Computed values

crystal, space group, case, method, remark, result, experiment
Co₂Rh, P3̄m1, "(101̄0) face, film thickness 8.9 Å", PBEsol, -, work function 4.95 eV, -
Zr₂HfN₃, Immm, "(0 1 0) face, film thickness 6.8 Å", PBEsol, -, density of states within about 0.2 eV of the Fermi level 0.334 states/eV per atom, -
rhombohedral Bi, R3̄m, "neutral H interstitial, 32-atom supercell, referenced to the pure elements", SevenNet-l3i5 (machine-learned potential), -, formation energy 0.79 eV, -
WTaSe₄, C2/m, "2D sheet, 2L", PBE+D3(BJ), -, work function 5.33 eV, -
Co₃Ti₃GeSi₂, P6̄, -, MACE-MPA-0 (machine-learned potential), -, shear modulus (Hill average) 75.19 GPa; Young's modulus (Hill average) 198.9 GPa; elastic constant C11 264.9 GPa; elastic constant C12 121.8 GPa; elastic constant C13 166.0 GPa; elastic constant C33 244.1 GPa, -
AlYO₃, R32, -, SevenNet-l3i5 (machine-learned potential), -, bulk modulus 163 GPa, AlYO3 (Pnma): bulk modulus 192 GPa
SnGe₄C, P3m1, "Ga at the Sn position, substituted fraction x = 1/4", PET-OMAD-S (machine-learned potential), -, substitution energy -0.65 eV, -
AlInO₃, R3c, -, PBE+D3, -, calculated smallest direct gap 2.301 eV, -
Al₂Si₂O₇, -, "(001)-cut slab, ca. 9 Å thick, in the ordered crystal's own setting, outermost Al sites occupied by In", HSE06, -, electron affinity 2.45 eV, -
Pb2Sn2S3Se3, C2/m, "sheet, 2 layers", PBE+D3(BJ), -, cleavage energy 0.42 J/m2, -
HfZrN2, P4/mmm, "F substituting for N (next to 2 Hf and 4 Zr), 1 in 16", PET-MAD-S 1.6 (machine-learned potential), -, substitution energy 0.36 eV, -
α-quartz BeF2, P3121, "(0001) surface, 5.3 Å film", PBE+D3, -, ionization potential 9.60 eV, -
HfTiO4, C2/m, "(001) surface, 6.5 Å film", PBEsol, -, surface energy 0.62 J/m2, -
Al5PAs4, Cm, "(010) surface, 8.0 Å film", PBEsol, -, electron affinity 4.38 eV, -
WSnO₅, Pm, -, r2SCAN, doubtful, electron effective mass 1.72 m_e, -
Ir₂MgSi, Fm3̄m, "(1 1 0) face, film thickness 4.2 Å", SevenNet-l3i5 (machine-learned potential), -, surface energy 1.21 J/m2, -
ErCsSe₃S, Aem2, -, MACE-MPA-0 (machine-learned potential), not the ground state, shear modulus (Hill average) 17.65 GPa; Young's modulus (Hill average) 45.91 GPa; highest zone-centre vibration of the computed cell 316.4 cm⁻¹; energy of mixing from CsErSe4 and CsErS4 in the P4/nbm structure 19.10 meV/atom; Poisson's ratio (Hill average) 0.301; longitudinal speed of sound in a polycrystal 3.367 km/s, -
MgCdAl2Ga2O8, Imm2, -, PBEsol, -, energy of mixing from MgCdGa4O8 and MgCdAl4O8 in the F-43m structure 4.670 meV/atom, -
Pd, -, "(101̄0)-cut slab, approximately 9 Å thick, with Co on the outermost Pd sites", PBEsol, -, density of states within about 0.2 eV of the Fermi level 1.573 states/eV per atom; spin polarisation near the Fermi level -76.73 %; largest spin moment on one atom 2.013 μB, -
Ge₃C, P6₃mc, "neutral native C interstitial, 32-atom cell, Ge-rich growth conditions", r2SCAN, doubtful: it includes the strain energy of another functional's geometry, formation energy 0.52 eV, -
NbTa₅C₆, P2/m, "Ti at the Ta position (site 3 of 3), substituted fraction x = 1/10", PBE, -, substitution energy -0.81 eV, -
LiF, Fm-3m, "(110) surface, 10.1 Å film", r2SCAN, -, mean distance to the nearest neighbour 1.931 Å; distance between the film's outermost nuclei 8.389 Å; shortest distance between two atoms 1.873 Å, -
TiNiSi2, P4/mmm, -, r2SCAN, -, density of states within about 0.4 eV of the Fermi level 0.458 states/eV per atom, -
delta′-Ti₂N, I4₁/amd, "(1 0 1) face, film thickness 11.2 Å", PBEsol, -, surface energy 2.67 J/m2, -